Simulation summary

SbAs$_2$P (space group R3m, rhombohedral) by r²SCAN+rVV10 => energy of formation 0.06 eV per atom
garnet-type Ga$_3$Sc$_2$La$_3$O$_{12}$ by r2SCAN meta-GGA => calculated least direct gap 3.94 eV
Ba2Ga3Ge (space group Fmmm) by r2SCAN meta-GGA => states at the Fermi level 0.33 per eV per atom
Pd$_3$NiCo (space group P2$_1$/m, monoclinic) by r2SCAN meta-GGA => plasma frequency 5.43 eV, rms Fermi velocity 4.06 ×10⁵ m/s, resistivity times mean free path 9.03 ×10⁻¹⁶ Ω m², lowest plasma frequency 5.20 eV, highest plasma frequency 5.59 eV, resistivity times mean free path along best axis 8.07 ×10⁻¹⁶ Ω m²
Ga$_3$CaGe (space group Cm, monoclinic) by r2SCAN meta-GGA => interband ε2 (0.5 eV) 20, interband ε2 (0.75 eV) 25, interband ε2 (1 eV) 28, interband ε2 (1.25 eV) 31, interband ε2 (1.5 eV) 31, interband ε2 (2 eV) 30
Ga$_4$Pd$_3$La$_2$Si (space group P$\bar{4}$m2, tetragonal) by r2SCAN meta-GGA => states at the Fermi level 0.56 per eV per atom
CoCu$_3$Sr$_2$Ba$_2$O$_{12}$ (space group Pm, monoclinic) by r2SCAN meta-GGA => site moments (Co) 2.17 μB
RaPuCl6 (space group R-3) by r²SCAN+rVV10 => calculated band gap 1.20 eV